First-principles data

Compound; Symmetry; System; Functional; Result
CrMoC2; R-3m; -1% biaxial strain in the (0001) plane; rSCAN; "density of states within about 0.2 eV of the Fermi energy 0.443 states/eV per atom; Fermi-surface average of v_F 3.699 10⁵ m/s; spin polarization near the Fermi level 27.94 %; maximum spin magnetic moment on a single atom 2.320 μ_B; strain energy 3.173 meV atom⁻¹; mean in-plane normal stress in the tension-positive convention -5.216 GPa"
Ru2CuNi intermetallic; P2/m, No. 10; at 5 GPa; GGA-PBE; "density of states within about 0.2 eV of the Fermi energy 1.231 states/eV per atom; Fermi-surface average of v_F 3.428 10⁵ m/s"
Mn2PCl; P3m1, No. 156; no spin; r²SCAN; "density of states within about 0.2 eV of the Fermi energy 0.888 states/eV per atom; Fermi-surface average of v_F 1.868 10⁵ m/s"
HgSbSe2; R-3m, No. 166; -; LDA (VWN); "density of states within about 0.2 eV of the Fermi energy 0.519 states/eV per atom; Fermi-surface average of v_F 6.643 10⁵ m/s"
Pd4GeSi3; Pm; +1.2% biaxial strain in the (001) plane; GGA-PBE; "density of states within about 0.2 eV of the Fermi energy 0.250 states/eV per atom; strain energy 2.495 meV atom⁻¹; mean in-plane normal stress in the tension-positive convention 2.216 GPa"
cubic ZrN; -; -; GGA-PBEsol; "density of states within about 0.2 eV of the Fermi energy 0.327 states/eV per atom; Fermi-surface average of v_F 10.35 10⁵ m/s"
AgCuSn intermetallic; I4/mmm, No. 139; -; LDA; density of states within about 0.2 eV of the Fermi energy 0.322 states/eV per atom
CuSbSe2; P3m1; -; TPSS; "density of states within about 0.2 eV of the Fermi energy 0.507 states/eV per atom; Fermi-surface average of v_F 3.987 10⁵ m/s"
TiNbC (titanium niobium carbide); P3m1, No. 156; -; GGA-PBE; "density of states within about 0.2 eV of the Fermi energy 1.017 states/eV per atom; Fermi-surface average of v_F 2.503 10⁵ m/s"
VCa3CAs2; P-6m2, No. 187; -; LDA; "density of states within about 0.2 eV of the Fermi energy 0.671 states/eV per atom; spin polarization near the Fermi level 11.87 %; maximum spin magnetic moment on a single atom 1.409 μ_B"
antiperovskite AlFe3C; -; -; WC; "density of states within about 0.2 eV of the Fermi energy 0.950 states/eV per atom; spin polarization near the Fermi level -61.41 %; maximum spin magnetic moment on a single atom 1.093 μ_B"
NiZnPCl; I-4m2, No. 119; at 6 GPa; PW91; density of states within about 0.2 eV of the Fermi energy 0.534 states/eV per atom
TiTaWMo intermetallic; Cmm2, No. 35; +1.6% biaxial strain in the (010) plane; PW91; density of states within about 0.2 eV of the Fermi energy 1.059 states/eV per atom
La2Ni2I (lanthanum nickel iodide); P-6m2, No. 187; -1.5% biaxial strain in the (11-20) plane; GGA-PBEsol; "density of states within about 0.2 eV of the Fermi energy 0.935 states/eV per atom; strain energy 2.510 meV atom⁻¹"
RuCuGa4; Pmmm; +1.5% biaxial strain in the (001) plane; PBE+rVV10L; density of states within about 0.2 eV of the Fermi energy 0.363 states/eV per atom
VSe2 (vanadium selenide); P-3m1, No. 164; -; LDA; "density of states within about 0.2 eV of the Fermi energy 0.781 states/eV per atom; maximum spin magnetic moment on a single atom 0.005 μ_B; spin polarization near the Fermi level 0.79 %"
AuO2 (gold oxide); Fm-3m, No. 225; -; GGA-PBE; "density of states within about 0.2 eV of the Fermi energy 0.815 states/eV per atom; Fermi-surface average of v_F 3.293 10⁵ m/s"
W2Co intermetallic; Fmmm, No. 69; -; r²SCAN; "density of states within about 0.2 eV of the Fermi energy 0.506 states/eV per atom; Fermi-surface average of v_F 5.045 10⁵ m/s"
Mn2GaAlPb2 intermetallic; P4mm, No. 99; on the lattice of Mn2GaAlSn2; r²SCAN; "density of states within about 0.2 eV of the Fermi energy 0.516 states/eV per atom; spin polarization near the Fermi level -32.61 %; maximum spin magnetic moment on a single atom 3.463 μ_B"
Si2CGe; P-4m2, No. 115; -; GGA-PBE; "density of states within about 0.2 eV of the Fermi energy 0.200 states/eV per atom; Fermi-surface average of v_F 4.830 10⁵ m/s"
Pb2RuTaO6 (lead ruthenium tantalum oxide); P4/mmm, No. 123; -; GGA-PBE; "density of states within about 0.2 eV of the Fermi energy 0.343 states/eV per atom; spin polarization near the Fermi level -30.57 %; maximum spin magnetic moment on a single atom 0.543 μ_B"
Nb2SnMoS8 (niobium tin molybdenum sulfide); -; sheet; GGA-PBE; density of states within about 0.2 eV of the Fermi energy 0.389 states/eV per atom
PdAs2O6; P-31m, No. 162; -; GGA-PBE; density of states within about 0.2 eV of the Fermi energy 0.434 states/eV per atom
TiCo2Al2 intermetallic; I4/mmm, No. 139; -; LDA; "density of states within about 0.2 eV of the Fermi energy 0.948 states/eV per atom; spin polarization near the Fermi level -20.99 %; maximum spin magnetic moment on a single atom 1.206 μ_B"